{"formula": "CdIn2GeAs4", "sg": "I-4", "xc": "r²SCAN", "volume [Å³/atom]": 26.9}
{"formula": "Lu-Ni-Ga compound LuNiGa4", "sg": "No. 63", "xc": "r²SCAN", "volume [Å³/atom]": 16.3}
{"formula": "Re-Pt compound RePt2", "sg": "No. 71", "xc": "r²SCAN", "volume [Å³/atom]": 14.8}
{"formula": "radium strontium hafnium oxide (Ra4SrHf5O15)", "sg": "No. 166", "xc": "r²SCAN", "volume [Å³/atom]": 14.8}
{"formula": "copper manganese vanadium oxide (Cu8MnV7O32)", "sg": "No. 8", "xc": "r2SCAN+U+rVV10", "volume [Å³/atom]": 10.6}
{"formula": "ZnCdGe2P4", "sg": "No. 82", "xc": "HSE", "volume [Å³/atom]": 21.3}
{"formula": "magnesium hafnium technetium oxide (Mg16Hf7TcO32)", "sg": "No. 12", "xc": "HSEsol", "volume [Å³/atom]": 12.4}
{"formula": "Al2Si2O7", "sg": "No. 15", "xc": "r²SCAN", "volume [Å³/atom]": 10.5}